When an O atom (bonded to 1 In, 1 Ga and 2 Zn; 3.38 Å from the defect) at interstitial H (charge -1; as a hydroxyl; nearest metals Ga at 2.4 Å, In at 2.6 Å, Ga at 2.7 Å, Ga at 2.9 Å and Zn at 3.1 Å) in amorphous InGaZnO4 (cooled at 3 K/ps) is calculated with LAK on r2SCAN geometries (remark: such values missed their lab check; a learned potential made the glass; metals trap two of the electrons, and in HSE06 such forms are almost never as stable as charge +1), the quadrupole coupling C_Q of ¹⁷O is 1.45 MHz.